Relaxed structures from a DFT study of the Ga vacancy at the Ga core of the Frank partial of vacancy type in GaAs (F-43m)

They can include metastable forms and reference structures, such as a clean host or a free molecule. Learned potentials proposed many of the starting structures, and made any amorphous part.

The defect in the dipole's cell (As308Ga307, charge +1), relaxed in r2SCAN:
615
Lattice="21.3215 -21.2769 -1.8854 20.0624 21.2769 1.9412 0 0 16.0337" pbc="T T T"
As 23.971 -11.873 0.048
Ga 26.289 -11.039 0.024
As 26.29 -8.582 0.027
Ga 21.695 -7.757 0.049
Ga 28.536 -7.617 -0.009
As 33.066 -7.431 0.036
Ga 7.865 -6.643 0.044
As 21.696 -5.314 0.048
As 28.523 -5.212 -0.007
Ga 23.991 -4.544 0.028
As 7.914 -4.174 0.032
Ga 30.534 -3.839 -0.015
Ga 10.277 -3.619 -0.031
Ga 3.355 -2.957 0.031
As 24.045 -2.113 0.007
Ga 26.307 -1.276 0.018
As 3.498 -0.472 0.043
As 37.717 -0.35 0.048
As 19.113 -18.339 0.09
Ga 21.5 -17.577 0.093
As 21.587 -15.115 0.072
Ga 23.944 -14.336 0.059
Ga 16.953 -14.099 0.076
As 17.002 -11.635 0.07
Ga 19.348 -10.948 0.064
Ga 12.434 -10.401 0.076
As 19.374 -8.5 0.061
As 12.446 -7.948 0.089
Ga 14.814 -7.388 0.059
Ga 35.276 -6.247 0.055
As 14.845 -4.957 0.061
Ga 17.19 -4.326 0.067
As 35.282 -3.722 0.051
Ga 37.645 -2.845 0.055
As 17.243 -1.907 0.092
Ga 19.558 -1.174 0.073
Ga 12.698 -0.591 0.097
Ga 29.537 -1.673 0.201
Ga 14.956 2.124 0.22
As 12.602 1.741 0.875
Ga 9.471 7.577 1.789
Ga 27.377 -4.366 1.946
As 27.662 -1.962 1.93
As 7.361 6.188 1.939
As 14.091 7.664 1.925
As 9.53 10.041 1.881
Ga 11.679 11.348 1.918
Ga 27.461 -14.285 2.035
As 27.473 -11.78 2.039
Ga 29.68 -10.609 2.02
As 29.745 -8.134 2.033
Ga 25.144 -7.768 2.031
Ga 31.873 -6.774 2.04
As 25.137 -5.321 2.03
As 31.892 -4.203 2.004
As 4.507 -3.839 2.033
Ga 6.895 -3.168 2.034
As 7.173 -0.654 2.023
As 34.082 -0.28 2.041
Ga 4.815 0.318 2.021
As 22.985 1.164 2.044
Ga 25.285 1.936 1.999
As 4.972 2.82 2.01
As 32.173 3.462 2.023
Ga 7.378 3.608 2.018
Ga 34.554 4.032 2.022
As 25.313 4.343 2.021
As 18.535 4.525 2.044
Ga 27.654 4.92 2.002
Ga 20.821 5.303 2.024
As 34.658 6.518 2.01
As 27.737 7.349 2.01
As 20.846 7.742 1.994
Ga 30.112 7.871 1.998
Ga 23.159 8.48 1.996
Ga 16.336 8.591 1.963
As 30.127 10.324 1.997
As 23.189 10.921 1.984
As 16.306 11.033 1.951
Ga 25.531 11.591 1.995
Ga 18.612 11.87 1.965
As 25.565 14.041 1.981
As 18.637 14.326 1.956
Ga 20.978 15.106 1.967
As 21.046 17.565 1.959
As 22.685 -18.405 2.102
Ga 17.952 -17.484 2.094
As 25.122 -15.144 2.067
As 18.069 -15.007 2.08
Ga 20.431 -14.274 2.077
As 20.482 -11.812 2.067
As 13.551 -11.333 2.07
Ga 22.817 -11.044 2.055
Ga 15.904 -10.712 2.073
As 22.837 -8.587 2.05
As 15.923 -8.263 2.074
As 8.959 -7.572 2.056
Ga 18.27 -7.62 2.067
Ga 11.308 -6.966 2.064
As 18.293 -5.184 2.071
As 11.323 -4.482 2.07
Ga 20.607 -4.454 2.059
Ga 13.731 -4.113 2.067
Ga 34.091 -2.88 2.054
As 20.694 -2.018 2.067
As 13.703 -1.717 2.075
Ga 23.009 -1.268 2.054
Ga 16.079 -1.072 2.081
Ga 38.953 0.46 2.053
Ga 31.855 0.974 2.136
As 16.261 1.32 2.095
Ga 18.53 2.095 2.068
Ga 13.993 5.27 2.127
As 11.569 4.751 2.538
As 12.746 1.502 3.389
As 10.849 6.892 3.663
Ga 12.896 8.289 3.906
As 12.89 10.725 3.924
As 15.148 14.261 3.946
As 17.505 17.604 3.949
Ga 26.281 -11.022 4.044
As 26.285 -8.553 4.045
As 12.446 -7.943 4.045
Ga 28.509 -7.521 4.026
As 33.071 -7.447 4.04
As 28.431 -5.079 4.033
Ga 24.021 -4.532 4.045
Ga 30.635 -4.115 4.036
Ga 3.357 -2.961 4.028
As 24.18 -2.102 4.046
Ga 26.508 -1.291 4.031
As 3.504 -0.476 4.001
As 30.565 0.036 4.024
Ga 1.167 0.399 3.996
Ga 35.364 0.525 4.042
As 26.422 1.105 4.019
Ga 28.768 1.638 3.99
Ga 15.043 2.117 4.028
As 8.556 2.614 4.046
As 35.632 3.053 4.03
Ga 3.754 3.654 3.996
As 28.809 4.04 4.012
As 21.911 4.445 4.037
Ga 31.188 4.513 4.016
Ga 24.209 5.193 4.016
Ga 17.43 5.351 4.046
As 31.221 6.957 4.01
Ga 33.592 7.487 4.015
As 24.276 7.617 4.002
As 17.438 7.784 3.986
Ga 26.622 8.247 3.998
Ga 19.733 8.589 3.996
As 26.649 10.685 3.995
As 19.749 11.037 3.975
Ga 29.018 11.245 4
Ga 15.131 11.781 3.953
Ga 22.075 11.797 3.984
As 22.121 14.253 3.973
Ga 24.475 14.965 3.984
Ga 17.468 15.135 3.958
Ga 19.875 18.402 3.958
As 19.97 20.879 3.95
As 19.116 -18.338 4.103
Ga 21.504 -17.578 4.107
As 21.588 -15.114 4.085
Ga 23.944 -14.334 4.074
Ga 16.957 -14.098 4.082
As 23.967 -11.867 4.062
As 17.007 -11.635 4.075
Ga 19.353 -10.944 4.072
Ga 12.437 -10.397 4.06
As 19.384 -8.494 4.069
Ga 21.707 -7.75 4.058
Ga 14.811 -7.371 4.084
Ga 7.859 -6.639 4.059
Ga 35.276 -6.248 4.059
As 21.72 -5.304 4.059
As 14.835 -4.934 4.093
Ga 17.186 -4.324 4.075
As 7.9 -4.167 4.063
As 35.286 -3.717 4.053
Ga 37.649 -2.84 4.065
As 17.242 -1.904 4.065
Ga 19.556 -1.17 4.054
Ga 12.706 -0.785 4.135
As 37.712 -0.346 4.06
Ga 8.247 0.111 4.148
As 19.577 1.262 4.098
Ga 21.881 2.011 4.056
As 15.169 4.51 4.087
Ga 10.268 -3.644 4.176
Ga 11.028 3.095 4.252
As 10.351 -1.224 4.814
Ga 9.558 7.333 5.786
As 9.597 9.888 5.831
Ga 29.709 -10.655 5.949
Ga 31.866 0.978 5.894
As 7.35 6.151 5.9
As 13.994 7.534 5.938
Ga 11.682 11.322 5.924
Ga 27.495 -14.307 6.046
As 27.487 -11.797 6.035
As 29.757 -8.165 5.998
Ga 31.872 -6.779 6.035
As 4.471 -3.854 6.041
Ga 34.087 -2.887 6.044
Ga 22.993 -1.283 6.034
As 34.076 -0.282 6.048
Ga 4.667 0.338 6.03
As 23.007 1.151 6.045
Ga 25.288 1.942 6.03
As 4.955 2.821 6
As 32.178 3.462 6.019
Ga 7.378 3.601 6.018
Ga 34.564 4.034 6.033
As 25.316 4.345 6.026
Ga 27.646 4.943 5.996
Ga 20.806 5.295 6.04
As 34.66 6.519 6.026
As 27.742 7.364 6.002
As 20.856 7.735 5.997
Ga 30.121 7.876 6.016
Ga 16.249 8.522 5.98
Ga 23.166 8.479 6.001
As 30.129 10.326 6.009
As 23.191 10.919 5.989
As 16.283 10.986 5.961
Ga 25.535 11.577 5.996
Ga 18.592 11.847 5.975
As 25.564 14.031 5.99
As 18.629 14.31 5.963
Ga 20.972 15.097 5.972
As 21.045 17.559 5.963
As 22.697 -18.405 6.115
Ga 17.949 -17.483 6.104
As 25.14 -15.145 6.075
As 18.065 -15.006 6.09
Ga 20.426 -14.274 6.086
As 20.479 -11.811 6.077
As 13.539 -11.315 6.079
Ga 22.812 -11.042 6.067
Ga 15.902 -10.726 6.079
As 22.835 -8.586 6.065
As 15.924 -8.283 6.076
Ga 25.14 -7.764 6.057
As 8.972 -7.579 6.061
Ga 18.268 -7.625 6.074
Ga 11.357 -7.094 6.077
As 25.133 -5.317 6.061
As 18.291 -5.189 6.075
As 11.409 -4.666 6.083
Ga 20.605 -4.459 6.062
Ga 27.374 -4.363 6.117
As 31.89 -4.206 6.072
Ga 13.743 -4.011 6.099
Ga 6.837 -3.169 6.064
As 20.67 -2.023 6.057
As 27.657 -1.957 6.143
As 13.853 -1.566 6.141
Ga 16.201 -1.031 6.085
As 6.924 -0.638 6.084
Ga 38.967 0.458 6.061
As 16.059 1.372 6.132
Ga 18.391 2.11 6.077
As 18.508 4.537 6.069
Ga 13.897 5.084 6.072
As 12.108 3.441 6.385
As 10.38 -1.189 7.341
As 10.707 6.87 7.841
Ga 29.482 -1.72 7.931
Ga 12.829 8.211 7.934
As 12.874 10.676 7.932
As 15.143 14.253 7.949
Ga 26.288 -11.041 8.047
Ga 28.535 -7.623 8.036
As 33.067 -7.432 8.042
As 7.915 -4.174 8.048
Ga 10.278 -3.619 7.984
Ga 3.357 -2.958 8.047
Ga 8.334 0.207 7.963
Ga 1.165 0.399 8.036
As 30.562 0.46 8.008
As 19.582 1.258 8.042
Ga 21.884 2.01 8.041
As 8.588 2.823 8.045
As 35.628 3.053 8.043
Ga 3.774 3.654 8.005
As 28.766 4.16 8.05
As 21.92 4.444 8.037
Ga 31.18 4.489 8.033
Ga 24.213 5.197 8.035
As 31.221 6.943 8.026
Ga 33.586 7.499 8.028
As 24.273 7.62 8.01
As 17.447 7.784 7.98
Ga 26.62 8.239 8.013
Ga 19.74 8.587 7.991
As 26.647 10.678 8
As 19.749 11.033 7.98
Ga 29.012 11.243 8.011
Ga 15.111 11.765 7.956
Ga 22.074 11.792 7.989
As 22.112 14.246 7.98
Ga 24.462 14.954 7.987
Ga 17.466 15.133 7.963
As 17.509 17.604 7.957
Ga 19.883 18.405 7.966
As 19.998 20.882 7.957
As 19.112 -18.34 8.109
Ga 21.5 -17.578 8.111
As 21.587 -15.116 8.089
Ga 23.944 -14.337 8.077
Ga 16.952 -14.1 8.095
As 23.97 -11.874 8.067
As 17.001 -11.637 8.087
Ga 19.347 -10.95 8.082
Ga 12.435 -10.4 8.096
As 26.288 -8.584 8.052
As 19.373 -8.502 8.079
As 12.446 -7.947 8.106
Ga 21.693 -7.76 8.071
Ga 14.815 -7.387 8.075
Ga 7.866 -6.643 8.06
Ga 35.275 -6.244 8.06
As 21.693 -5.317 8.072
As 28.524 -5.219 8.058
As 14.846 -4.956 8.076
Ga 23.988 -4.552 8.069
Ga 17.191 -4.325 8.081
Ga 30.544 -3.858 8.092
As 35.278 -3.715 8.057
Ga 37.642 -2.842 8.07
As 24.023 -2.119 8.086
As 17.244 -1.906 8.1
Ga 26.297 -1.338 8.062
Ga 19.56 -1.174 8.075
Ga 12.699 -0.593 8.109
As 3.499 -0.473 8.059
As 37.704 -0.347 8.06
Ga 35.353 0.529 8.052
As 26.325 1.079 8.08
Ga 28.586 1.81 8.092
As 15.111 4.527 8.116
Ga 17.386 5.354 8.077
Ga 14.956 2.123 8.23
Ga 10.73 4.361 8.162
As 12.602 1.74 8.882
Ga 9.471 7.579 9.796
As 14.092 7.664 9.938
As 9.53 10.043 9.884
Ga 11.68 11.347 9.921
Ga 29.689 -10.628 10.032
As 4.508 -3.841 10.048
As 27.719 -1.955 10.049
As 7.174 -0.654 10.04
Ga 4.816 0.317 10.037
As 4.972 2.819 10.027
Ga 7.378 3.608 10.033
Ga 34.555 4.033 10.046
As 25.297 4.36 10.049
Ga 20.821 5.304 10.042
As 7.362 6.188 9.953
As 34.656 6.517 10.034
As 27.729 7.382 10.03
As 20.847 7.742 10.006
Ga 30.114 7.869 10.035
Ga 23.159 8.482 10.014
Ga 16.337 8.59 9.978
As 30.129 10.322 10.018
As 23.189 10.922 9.997
As 16.307 11.032 9.965
Ga 25.532 11.589 9.997
Ga 18.613 11.869 9.981
As 25.566 14.039 9.99
As 18.638 14.325 9.971
Ga 20.979 15.104 9.982
As 21.047 17.564 9.976
As 22.685 -18.408 10.119
Ga 17.946 -17.488 10.112
As 25.122 -15.148 10.083
As 18.067 -15.01 10.099
Ga 20.429 -14.276 10.095
Ga 27.462 -14.29 10.051
As 20.48 -11.814 10.085
As 27.476 -11.789 10.056
As 13.548 -11.336 10.089
Ga 22.816 -11.045 10.073
Ga 15.9 -10.716 10.091
As 22.839 -8.588 10.071
As 15.918 -8.267 10.091
As 29.766 -8.166 10.051
Ga 25.147 -7.767 10.059
As 8.96 -7.568 10.072
Ga 18.265 -7.624 10.084
Ga 11.309 -6.963 10.081
Ga 31.891 -6.782 10.06
As 25.149 -5.316 10.061
As 18.284 -5.188 10.088
As 11.323 -4.48 10.086
Ga 20.595 -4.458 10.079
Ga 27.408 -4.385 10.051
As 31.901 -4.273 10.063
Ga 13.731 -4.112 10.082
Ga 6.895 -3.168 10.05
Ga 34.063 -2.933 10.066
As 20.648 -2.02 10.087
As 13.7 -1.716 10.089
Ga 22.943 -1.256 10.088
Ga 16.076 -1.071 10.09
As 34.076 -0.306 10.055
Ga 38.949 0.458 10.066
Ga 31.89 0.973 10.067
As 22.956 1.174 10.073
As 16.26 1.32 10.103
Ga 25.248 1.958 10.102
Ga 18.529 2.096 10.07
As 32.168 3.461 10.051
As 18.535 4.526 10.057
Ga 27.627 4.966 10.087
Ga 13.994 5.27 10.142
As 11.57 4.755 10.553
As 12.747 1.504 11.399
As 10.848 6.894 11.675
Ga 12.895 8.291 11.918
As 12.887 10.727 11.934
Ga 28.513 -7.586 12.043
Ga 3.357 -2.964 12.044
As 3.503 -0.479 12.016
Ga 1.165 0.396 12.011
Ga 15.044 2.117 12.041
Ga 3.754 3.652 12.013
As 31.216 6.933 12.039
Ga 33.58 7.483 12.04
As 24.27 7.626 12.02
As 17.439 7.784 12.003
Ga 26.606 8.284 12.017
Ga 19.735 8.588 12.014
As 26.644 10.712 12.006
As 19.749 11.035 11.992
Ga 29.019 11.251 12.02
Ga 15.129 11.781 11.965
Ga 22.076 11.796 12.001
As 15.145 14.261 11.955
As 22.121 14.252 11.989
Ga 24.476 14.961 11.998
Ga 17.467 15.134 11.971
As 17.504 17.603 11.963
Ga 19.874 18.401 11.973
As 19.967 20.878 11.964
As 19.114 -18.342 12.119
Ga 21.501 -17.582 12.123
As 21.585 -15.119 12.101
Ga 23.941 -14.342 12.091
Ga 16.949 -14.105 12.1
As 23.963 -11.878 12.079
As 17.001 -11.641 12.092
Ga 19.348 -10.95 12.089
Ga 26.276 -11.041 12.061
Ga 12.438 -10.391 12.077
As 26.282 -8.582 12.062
As 19.376 -8.501 12.086
As 12.446 -7.938 12.062
Ga 21.698 -7.758 12.076
As 33.078 -7.464 12.06
Ga 14.809 -7.37 12.101
Ga 7.859 -6.636 12.076
Ga 35.277 -6.258 12.074
As 21.703 -5.314 12.077
As 28.504 -5.19 12.052
As 14.83 -4.934 12.11
Ga 24.002 -4.547 12.064
Ga 17.179 -4.325 12.093
As 7.901 -4.164 12.08
Ga 30.552 -3.872 12.053
As 35.286 -3.732 12.067
Ga 37.644 -2.846 12.079
As 24.079 -2.114 12.069
As 17.218 -1.905 12.083
Ga 29.511 -1.708 12.08
Ga 26.355 -1.265 12.07
Ga 19.521 -1.165 12.074
As 37.71 -0.351 12.07
As 30.532 0.483 12.068
Ga 35.362 0.52 12.06
As 26.39 1.126 12.07
As 19.546 1.266 12.11
Ga 21.839 2.026 12.078
As 8.556 2.614 12.061
As 35.624 3.049 12.053
As 28.741 4.108 12.071
As 15.17 4.512 12.103
As 21.907 4.457 12.056
Ga 31.13 4.477 12.065
Ga 24.211 5.2 12.071
Ga 17.432 5.351 12.063
Ga 10.268 -3.641 12.193
Ga 12.707 -0.782 12.151
Ga 8.248 0.111 12.164
Ga 11.029 3.097 12.267
As 10.352 -1.222 12.833
Ga 28.607 1.812 12.82
Ga 9.561 7.325 13.803
As 9.603 9.874 13.848
As 7.351 6.146 13.917
Ga 11.684 11.315 13.942
Ga 29.718 -10.671 13.971
As 29.779 -8.193 14.015
Ga 27.403 -4.369 14.046
Ga 4.666 0.337 14.047
As 4.955 2.82 14.016
Ga 7.378 3.598 14.034
As 25.339 4.337 14.045
Ga 27.665 5.056 14.047
As 34.653 6.509 14.044
As 13.99 7.538 13.955
As 27.714 7.451 14.032
As 20.856 7.737 14.018
Ga 30.109 7.882 14.036
Ga 16.248 8.523 13.996
Ga 23.166 8.482 14.024
As 30.134 10.334 14.025
As 23.189 10.922 14.009
As 16.279 10.988 13.977
Ga 25.533 11.584 14.018
Ga 18.59 11.846 13.991
As 25.563 14.036 14.009
As 18.626 14.309 13.979
Ga 20.97 15.096 13.989
As 21.044 17.558 13.978
As 22.696 -18.405 14.131
Ga 17.945 -17.485 14.118
As 25.14 -15.148 14.092
As 18.065 -15.007 14.106
Ga 20.425 -14.275 14.102
Ga 27.496 -14.311 14.063
As 20.479 -11.812 14.094
As 27.491 -11.805 14.051
As 13.537 -11.317 14.094
Ga 22.813 -11.042 14.083
Ga 15.898 -10.729 14.096
As 22.838 -8.585 14.079
As 15.92 -8.286 14.093
Ga 25.145 -7.76 14.064
As 8.973 -7.574 14.078
Ga 18.263 -7.628 14.09
Ga 11.357 -7.092 14.094
Ga 31.888 -6.774 14.05
As 25.148 -5.311 14.066
As 18.281 -5.194 14.092
As 11.408 -4.664 14.101
Ga 20.592 -4.462 14.079
As 31.898 -4.262 14.053
Ga 13.742 -4.009 14.118
As 4.47 -3.854 14.06
Ga 6.836 -3.168 14.081
Ga 34.076 -2.94 14.069
As 20.626 -2.027 14.075
As 27.733 -1.945 14.056
Ga 22.927 -1.262 14.055
Ga 16.196 -1.029 14.11
As 6.923 -0.638 14.1
As 34.128 -0.331 14.07
Ga 38.965 0.455 14.075
Ga 31.928 0.863 14.079
As 22.935 1.166 14.065
Ga 25.214 1.909 14.055
Ga 18.381 2.113 14.101
As 32.158 3.405 14.053
Ga 34.531 4.023 14.054
As 18.506 4.539 14.089
Ga 13.896 5.087 14.089
Ga 20.806 5.296 14.064
As 13.849 -1.564 14.162
As 16.051 1.374 14.152
As 12.109 3.442 14.4
Ga 28.61 1.798 15.309
As 10.379 -1.188 15.36
As 10.705 6.869 15.863
Ga 8.332 0.207 15.981
As 26.384 1.117 16.032
Ga 3.773 3.652 16.021
As 28.74 4.105 16.022
Ga 31.131 4.472 16.041
Ga 24.226 5.188 16.031
As 31.215 6.931 16.034
Ga 33.575 7.495 16.04
As 24.272 7.616 16.033
As 17.445 7.786 15.999
Ga 12.827 8.212 15.955
Ga 19.739 8.587 16.011
As 12.87 10.677 15.956
As 26.642 10.697 16.033
As 19.748 11.034 15.998
Ga 29.012 11.249 16.026
Ga 15.109 11.765 15.975
Ga 22.073 11.793 16.008
As 22.111 14.247 15.998
As 15.14 14.252 15.971
Ga 24.462 14.953 16.008
Ga 17.463 15.131 15.981
As 17.507 17.602 15.972
Ga 19.882 18.403 15.982
As 19.997 20.88 15.972
Ga 1.163 0.399 16.053
As 30.551 0.511 16.099
Ga 35.371 0.522 16.076
As 19.565 1.258 16.072
Ga 21.861 2.013 16.071
As 8.588 2.822 16.063
As 35.627 3.049 16.054
As 21.924 4.447 16.06
As 15.108 4.529 16.134
Ga 17.384 5.355 16.097
Ga 26.611 8.264 16.052
Ga 10.731 4.359 16.179
